- α-quartz SiO2(10-10) surface with 7.6 vicinal silanols/nm², band of the Si-O stretch of OH bonded to Si (the lower in wavenumber of 2 such; 5 modes per cell), 1.3 nm² cell: r2SCAN+rVV10 (remark: such values missed their lab check in r2SCAN+rVV10) ω_harm (lowest mode of the band) 897 cm⁻¹, ω_harm (highest mode of the band) 919 cm⁻¹